LiAlS2 (I-42d) by vdW-DF3-opt1 -> polycrystalline shear modulus in the Voigt-Reuss-Hill approximation 22.27 GPa, isotropic Young's modulus in the Voigt–Reuss–Hill (VRH) scheme 58.05 GPa, elastic stiffness coefficient c11 69.25 GPa, elastic stiffness coefficient c12 32.27 GPa, elastic stiffness coefficient c13 43.89 GPa
Al2Fe5V (R-3m) by MACE-MPA-0 (machine-learned potential) -> polycrystalline shear modulus in the Voigt-Reuss-Hill approximation 100.8 GPa, isotropic Young's modulus in the Voigt–Reuss–Hill (VRH) scheme 257.4 GPa, elastic stiffness coefficient c11 346.7 GPa, elastic stiffness coefficient c12 128.8 GPa, elastic stiffness coefficient c13 107.0 GPa, elastic stiffness coefficient c33 351.6 GPa
ordered Mg0.8Hg0.2O (I4/m) by SevenNet-0 (machine-learned potential) -> polycrystalline shear modulus in the Voigt-Reuss-Hill approximation 65.04 GPa, isotropic Young's modulus in the Voigt–Reuss–Hill (VRH) scheme 170.5 GPa, elastic stiffness coefficient c11 208.4 GPa, elastic stiffness coefficient c12 101.6 GPa, elastic stiffness coefficient c13 126.1 GPa, elastic stiffness coefficient c33 240.5 GPa
Ru6Al5Si (Cmmm) by SevenNet-l3i5 (machine-learned potential) -> polycrystalline shear modulus in the Voigt-Reuss-Hill approximation 71.19 GPa, isotropic Young's modulus in the Voigt–Reuss–Hill (VRH) scheme 192.5 GPa, Poisson's ratio from the Hill-averaged bulk and shear moduli 0.352, aggregate compressional wave velocity VP 6.266 km s⁻¹, transverse sound velocity vt of the polycrystalline aggregate 2.992 km s⁻¹, ΘD (elastic) 421.9 K
CaIn3 (Pm-3m), on the lattice of CaPb3 by DFT-PBEsol -> polycrystalline shear modulus in the Voigt-Reuss-Hill approximation 12.77 GPa, isotropic Young's modulus in the Voigt–Reuss–Hill (VRH) scheme 31.83 GPa, elastic stiffness coefficient c11 35.32 GPa, elastic stiffness coefficient c12 13.67 GPa, elastic stiffness coefficient c44 14.26 GPa, Poisson's ratio from the Hill-averaged bulk and shear moduli 0.246
Ga5PdRu4 (P4/mmm) by PET-MAD-S 1.6 (machine-learned potential) -> polycrystalline shear modulus in the Voigt-Reuss-Hill approximation 77.00 GPa, isotropic Young's modulus in the Voigt–Reuss–Hill (VRH) scheme 201.8 GPa, elastic stiffness coefficient c11 269.2 GPa, elastic stiffness coefficient c12 141.6 GPa, elastic stiffness coefficient c13 121.8 GPa, elastic stiffness coefficient c33 285.2 GPa
BaMg5Hg2 (Immm) by MACE-MPA-0 (machine-learned potential) -> polycrystalline shear modulus in the Voigt-Reuss-Hill approximation 17.04 GPa, isotropic Young's modulus in the Voigt–Reuss–Hill (VRH) scheme 43.64 GPa, Poisson's ratio from the Hill-averaged bulk and shear moduli 0.280, aggregate compressional wave velocity VP 3.309 km s⁻¹, transverse sound velocity vt of the polycrystalline aggregate 1.828 km s⁻¹, ΘD (elastic) 202.5 K
HgPbSrO2Cl2 (Cm), in the unit cell of BaPbHgO2Cl2 by DFT-r2SCAN -> polycrystalline shear modulus in the Voigt-Reuss-Hill approximation 10.40 GPa, isotropic Young's modulus in the Voigt–Reuss–Hill (VRH) scheme 27.33 GPa, Poisson's ratio from the Hill-averaged bulk and shear moduli 0.314, aggregate compressional wave velocity VP 2.527 km s⁻¹, transverse sound velocity vt of the polycrystalline aggregate 1.315 km s⁻¹
SrAt2 (P-3m1), in the unit cell of CaAt2 by r²SCAN+D3(BJ) -> polycrystalline shear modulus in the Voigt-Reuss-Hill approximation 8.91 GPa, isotropic Young's modulus in the Voigt–Reuss–Hill (VRH) scheme 23.48 GPa, elastic stiffness coefficient c11 34.84 GPa, elastic stiffness coefficient c12 13.58 GPa, elastic stiffness coefficient c13 15.54 GPa
ZnIn2SnN4 (Pm) by SOGGA11 -> polycrystalline shear modulus in the Voigt-Reuss-Hill approximation 48.77 GPa, isotropic Young's modulus in the Voigt–Reuss–Hill (VRH) scheme 130.4 GPa, Poisson's ratio from the Hill-averaged bulk and shear moduli 0.337, aggregate compressional wave velocity VP 5.450 km s⁻¹, transverse sound velocity vt of the polycrystalline aggregate 2.706 km s⁻¹, ΘD (elastic) 369.6 K
Cd4SnS5 (R-3m) by MACE-MPA-0 (machine-learned potential) -> polycrystalline shear modulus in the Voigt-Reuss-Hill approximation 26.77 GPa, isotropic Young's modulus in the Voigt–Reuss–Hill (VRH) scheme 70.97 GPa, elastic stiffness coefficient c11 99.72 GPa, elastic stiffness coefficient c12 49.77 GPa, elastic stiffness coefficient c13 51.88 GPa, elastic stiffness coefficient c33 104.2 GPa
MoCuCo (P21/m) by MACE-MPA-0 (machine-learned potential) -> polycrystalline shear modulus in the Voigt-Reuss-Hill approximation 61.51 GPa, isotropic Young's modulus in the Voigt–Reuss–Hill (VRH) scheme 167.5 GPa, Poisson's ratio from the Hill-averaged bulk and shear moduli 0.362, aggregate compressional wave velocity VP 5.417 km s⁻¹, transverse sound velocity vt of the polycrystalline aggregate 2.522 km s⁻¹, ΘD (elastic) 364.3 K
Al3CoRu2 (P4/mmm) by MACE-MPA-0 (machine-learned potential) -> polycrystalline shear modulus in the Voigt-Reuss-Hill approximation 117.4 GPa, isotropic Young's modulus in the Voigt–Reuss–Hill (VRH) scheme 291.5 GPa, elastic stiffness coefficient c11 334.2 GPa, elastic stiffness coefficient c12 112.6 GPa, elastic stiffness coefficient c13 110.4 GPa, elastic stiffness coefficient c33 355.6 GPa
Mg2GeSe4 (Fd-3m) by SevenNet-0 (machine-learned potential) -> polycrystalline shear modulus in the Voigt-Reuss-Hill approximation 17.21 GPa, isotropic Young's modulus in the Voigt–Reuss–Hill (VRH) scheme 47.17 GPa, elastic stiffness coefficient c11 78.49 GPa, elastic stiffness coefficient c12 51.64 GPa, elastic stiffness coefficient c44 20.33 GPa, Poisson's ratio from the Hill-averaged bulk and shear moduli 0.370
ZnIr4Co (P4/mmm) by PET-OMat-S (machine-learned potential) -> polycrystalline shear modulus in the Voigt-Reuss-Hill approximation 125.6 GPa, isotropic Young's modulus in the Voigt–Reuss–Hill (VRH) scheme 321.0 GPa, elastic stiffness coefficient c11 481.8 GPa, elastic stiffness coefficient c12 115.2 GPa, elastic stiffness coefficient c13 158.3 GPa, elastic stiffness coefficient c33 354.9 GPa
Co8AgNiPt2 (P2/m) by MACE-MPA-0 (machine-learned potential) -> polycrystalline shear modulus in the Voigt-Reuss-Hill approximation 89.74 GPa, isotropic Young's modulus in the Voigt–Reuss–Hill (VRH) scheme 234.0 GPa, Poisson's ratio from the Hill-averaged bulk and shear moduli 0.304, aggregate compressional wave velocity VP 5.277 km s⁻¹, transverse sound velocity vt of the polycrystalline aggregate 2.802 km s⁻¹, ΘD (elastic) 402.3 K
Zn3Mg2S4Se (I-4m2) by SevenNet-l3i5+D3(BJ) (machine-learned potential) -> polycrystalline shear modulus in the Voigt-Reuss-Hill approximation 21.72 GPa, isotropic Young's modulus in the Voigt–Reuss–Hill (VRH) scheme 58.86 GPa, elastic stiffness coefficient c11 107.0 GPa, elastic stiffness coefficient c12 37.11 GPa, elastic stiffness coefficient c13 58.30 GPa, elastic stiffness coefficient c33 86.43 GPa
AgNi2IO6 (R3) by PET-OMat-S (machine-learned potential) (remark: not the ground state) -> polycrystalline shear modulus in the Voigt-Reuss-Hill approximation 37.10 GPa, isotropic Young's modulus in the Voigt–Reuss–Hill (VRH) scheme 100.9 GPa, elastic stiffness coefficient c11 200.5 GPa, elastic stiffness coefficient c12 107.4 GPa, elastic stiffness coefficient c13 75.18 GPa, elastic stiffness coefficient c33 169.1 GPa
Pt5Hf3 (Pbam) by DFT-PBEsol -> polycrystalline shear modulus in the Voigt-Reuss-Hill approximation 38.41 GPa, isotropic Young's modulus in the Voigt–Reuss–Hill (VRH) scheme 108.7 GPa, Poisson's ratio from the Hill-averaged bulk and shear moduli 0.415, aggregate compressional wave velocity VP 3.808 km s⁻¹, transverse sound velocity vt of the polycrystalline aggregate 1.449 km s⁻¹, ΘD (elastic) 189.8 K
CsH3Cu2S2O10 (C2/m) by DFT-PBEsol -> polycrystalline shear modulus in the Voigt-Reuss-Hill approximation 15.84 GPa, isotropic Young's modulus in the Voigt–Reuss–Hill (VRH) scheme 38.82 GPa, Poisson's ratio from the Hill-averaged bulk and shear moduli 0.226, aggregate compressional wave velocity VP 3.535 km s⁻¹, transverse sound velocity vt of the polycrystalline aggregate 2.105 km s⁻¹, ΘD (elastic) 298.4 K
AgNi4Ca2As3 (P-4m2) by PET-OMat-S (machine-learned potential) -> polycrystalline shear modulus in the Voigt-Reuss-Hill approximation 33.35 GPa, isotropic Young's modulus in the Voigt–Reuss–Hill (VRH) scheme 89.82 GPa, elastic stiffness coefficient c11 149.4 GPa, elastic stiffness coefficient c12 51.94 GPa, elastic stiffness coefficient c13 82.39 GPa, elastic stiffness coefficient c33 154.7 GPa
ordered In0.75Al0.25B2 (P6/mmm) by PET-MAD-S 1.6 (machine-learned potential) -> polycrystalline shear modulus in the Voigt-Reuss-Hill approximation 92.45 GPa, isotropic Young's modulus in the Voigt–Reuss–Hill (VRH) scheme 230.6 GPa, elastic stiffness coefficient c11 448.9 GPa, elastic stiffness coefficient c12 95.33 GPa, elastic stiffness coefficient c13 51.80 GPa, elastic stiffness coefficient c33 194.8 GPa
MoGeO4 (P-421m) by MACE-MPA-0 (machine-learned potential) -> polycrystalline shear modulus in the Voigt-Reuss-Hill approximation 91.67 GPa, isotropic Young's modulus in the Voigt–Reuss–Hill (VRH) scheme 238.3 GPa, elastic stiffness coefficient c11 257.7 GPa, elastic stiffness coefficient c12 169.1 GPa, elastic stiffness coefficient c13 136.7 GPa, elastic stiffness coefficient c33 403.6 GPa
AuPdTa6 (P4/mmm) by EAM (force field) -> polycrystalline shear modulus in the Voigt-Reuss-Hill approximation 55.26 GPa, isotropic Young's modulus in the Voigt–Reuss–Hill (VRH) scheme 150.5 GPa, elastic stiffness coefficient c11 228.9 GPa, elastic stiffness coefficient c12 155.8 GPa, elastic stiffness coefficient c13 159.4 GPa, elastic stiffness coefficient c33 220.2 GPa
Ru6ZrSi5 (Cmmm) by PET-OMat-S (machine-learned potential) -> polycrystalline shear modulus in the Voigt-Reuss-Hill approximation 96.50 GPa, isotropic Young's modulus in the Voigt–Reuss–Hill (VRH) scheme 254.3 GPa, Poisson's ratio from the Hill-averaged bulk and shear moduli 0.318, aggregate compressional wave velocity VP 6.465 km s⁻¹, transverse sound velocity vt of the polycrystalline aggregate 3.342 km s⁻¹, ΘD (elastic) 468.7 K
Pt4Co2Ni5 (Cm) by MACE-MPA-0 (machine-learned potential) -> polycrystalline shear modulus in the Voigt-Reuss-Hill approximation 87.59 GPa, isotropic Young's modulus in the Voigt–Reuss–Hill (VRH) scheme 231.7 GPa, Poisson's ratio from the Hill-averaged bulk and shear moduli 0.323, aggregate compressional wave velocity VP 4.892 km s⁻¹, transverse sound velocity vt of the polycrystalline aggregate 2.504 km s⁻¹, ΘD (elastic) 356.3 K
CuLuO3 (Pbcm) by MACE-MPA-0 (machine-learned potential) -> polycrystalline shear modulus in the Voigt-Reuss-Hill approximation 55.55 GPa, isotropic Young's modulus in the Voigt–Reuss–Hill (VRH) scheme 148.0 GPa, Poisson's ratio from the Hill-averaged bulk and shear moduli 0.332, aggregate compressional wave velocity VP 5.251 km s⁻¹, transverse sound velocity vt of the polycrystalline aggregate 2.633 km s⁻¹, ΘD (elastic) 385.4 K
CsHI2 (I4/mcm) by SevenNet-0 (machine-learned potential) -> polycrystalline shear modulus in the Voigt-Reuss-Hill approximation 5.12 GPa, isotropic Young's modulus in the Voigt–Reuss–Hill (VRH) scheme 12.66 GPa, elastic stiffness coefficient c11 25.25 GPa, elastic stiffness coefficient c12 8.20 GPa, elastic stiffness coefficient c13 6.17 GPa, elastic stiffness coefficient c33 5.27 GPa
SnPdMgLi (P4222) by PET-OMat-S (machine-learned potential) -> polycrystalline shear modulus in the Voigt-Reuss-Hill approximation 28.75 GPa, isotropic Young's modulus in the Voigt–Reuss–Hill (VRH) scheme 74.83 GPa, maximum phonon frequency at Γ (simulation cell) 372.9 1/cm, relative energy E_rel (reference: F-43m ordering) 63.14 meV atom⁻¹, Poisson's ratio from the Hill-averaged bulk and shear moduli 0.301
Al2NiS4 (C2/m) by DFT-r2SCAN -> polycrystalline shear modulus in the Voigt-Reuss-Hill approximation 42.93 GPa, isotropic Young's modulus in the Voigt–Reuss–Hill (VRH) scheme 110.6 GPa, max. atomic spin moment ms 1.408 μB, Poisson's ratio from the Hill-averaged bulk and shear moduli 0.288, aggregate compressional wave velocity VP 6.479 km s⁻¹, transverse sound velocity vt of the polycrystalline aggregate 3.534 km s⁻¹
Fe7Ir3PdNi3 (P4mm) by PET-OMat-S (machine-learned potential) -> polycrystalline shear modulus in the Voigt-Reuss-Hill approximation 108.2 GPa, isotropic Young's modulus in the Voigt–Reuss–Hill (VRH) scheme 272.6 GPa, elastic stiffness coefficient c11 378.2 GPa, elastic stiffness coefficient c12 54.45 GPa, elastic stiffness coefficient c13 143.1 GPa, elastic stiffness coefficient c33 264.1 GPa
ordered Hf2Sc0.5Ga0.5N (P-6m2) by PET-OMat-S (machine-learned potential) -> polycrystalline shear modulus in the Voigt-Reuss-Hill approximation 73.18 GPa, isotropic Young's modulus in the Voigt–Reuss–Hill (VRH) scheme 184.8 GPa, elastic stiffness coefficient c11 237.4 GPa, elastic stiffness coefficient c12 70.90 GPa, elastic stiffness coefficient c13 79.99 GPa, elastic stiffness coefficient c33 230.6 GPa